Relaxed structures from a DFT study of the reaction CH3* → CH2* + H* on Si-terminated NiSi2(111) precovered with 5.2 CH3 per nm²

They can include metastable forms and reference structures, such as a clean host or a free molecule. Learned potentials proposed many of the starting structures, and made any amorphous part.

A slab (C6H18Ni36Si72), relaxed in rev-vdW-DF2 with the first 54 atoms held:
132
Lattice="11.5344 0 0 -5.7672 9.9891 0 0 0 27.5" pbc="T T F"
Si 0 2.22 6
Si 3.845 2.22 6
Si 7.69 2.22 6
Si -1.922 5.55 6
Si 1.922 5.55 6
Si 5.767 5.55 6
Si -3.845 8.879 6
Si 0 8.879 6
Si 3.845 8.879 6
Ni 1.922 1.11 6.785
Ni 5.767 1.11 6.785
Ni 9.612 1.11 6.785
Ni 0 4.44 6.785
Ni 3.845 4.44 6.785
Ni 7.69 4.44 6.785
Ni -1.922 7.769 6.785
Ni 1.922 7.769 6.785
Ni 5.767 7.769 6.785
Si 0 0 7.57
Si 3.845 0 7.57
Si 7.69 0 7.57
Si -1.922 3.33 7.57
Si 1.922 3.33 7.57
Si 5.767 3.33 7.57
Si -3.845 6.659 7.57
Si 0 6.659 7.57
Si 3.845 6.659 7.57
Si 1.922 1.11 9.139
Si 5.767 1.11 9.139
Si 9.612 1.11 9.139
Si 0 4.44 9.139
Si 3.845 4.44 9.139
Si 7.69 4.44 9.139
Si -1.922 7.769 9.139
Si 1.922 7.769 9.139
Si 5.767 7.769 9.139
Ni 0 0 9.924
Ni 3.845 0 9.924
Ni 7.69 0 9.924
Ni -1.922 3.33 9.924
Ni 1.922 3.33 9.924
Ni 5.767 3.33 9.924
Ni -3.845 6.659 9.924
Ni 0 6.659 9.924
Ni 3.845 6.659 9.924
Si 0 2.22 10.709
Si 3.845 2.22 10.709
Si 7.69 2.22 10.709
Si -1.922 5.55 10.709
Si 1.922 5.55 10.709
Si 5.767 5.55 10.709
Si -3.845 8.879 10.709
Si 0 8.879 10.709
Si 3.845 8.879 10.709
Si -1.889 3.313 12.3
Si 1.953 3.315 12.29
Si 5.798 3.312 12.287
Si -3.814 6.644 12.276
Si 0.033 6.647 12.287
Si 3.878 6.642 12.279
Si -5.739 9.97 12.292
Si -1.893 9.972 12.286
Si 1.953 9.971 12.299
Ni 3.875 2.208 13.038
Ni -1.889 5.539 13.035
Ni 1.962 5.534 13.031
Ni 5.8 5.533 13.028
Ni -3.817 8.855 13.038
Ni 0.029 8.86 13.049
Ni 3.88 8.85 13.043
Ni 0.037 2.202 13.055
Ni 7.72 2.208 13.058
Si 1.961 1.083 13.824
Si 5.796 1.092 13.826
Si 9.645 1.081 13.802
Si 0.036 4.431 13.798
Si 3.882 4.422 13.823
Si 7.721 4.431 13.82
Si 1.951 7.75 13.831
Si 5.805 7.746 13.846
Si -1.892 7.752 13.846
Si 5.822 5.515 15.439
Si 0.06 2.183 15.541
Si 3.894 2.198 15.48
Si 7.741 2.191 15.538
Si -1.853 5.524 15.48
Si 1.979 5.519 15.474
Si -3.795 8.843 15.453
Si 0.057 8.842 15.494
Si 3.907 8.841 15.491
Ni 9.666 1.071 16.046
Ni 0.067 4.409 16.04
Ni 1.984 1.066 16.083
Ni 5.808 1.078 16.084
Ni 3.905 4.421 16.08
Ni 7.751 4.426 16.074
Ni -1.877 7.742 16.121
Ni 1.987 7.73 16.087
Ni 5.827 7.72 16.121
Si -1.857 3.301 16.926
Si 1.983 3.304 16.931
Si 5.823 3.31 16.937
Si -3.797 6.617 16.91
Si 0.058 6.619 16.945
Si 3.887 6.616 16.918
Si -5.717 9.951 16.935
Si -1.875 9.97 16.917
Si 1.975 9.953 16.934
C -1.873 3.337 18.832
C 2.053 3.265 18.83
C 5.852 3.375 18.836
C -0.015 6.634 18.842
C -5.7 9.876 18.832
C 1.908 9.935 18.833
H 2.923 2.674 19.146
H 7.684 0.966 19.24
H 9.099 2.486 19.237
H 6.836 3.07 19.216
H -0.848 3.294 19.225
H -2.343 4.269 19.179
H 2.151 4.286 19.227
H 5.656 4.41 19.159
H -0.842 5.998 19.19
H -0.201 7.659 19.195
H 5.036 9.203 19.18
H 0.977 9.449 19.156
H 2.762 9.374 19.241
H -4.731 9.47 19.163
H -0.081 0.881 19.279
H 5.088 2.709 19.261
H 1.153 2.796 19.251
H 0.931 6.272 19.272
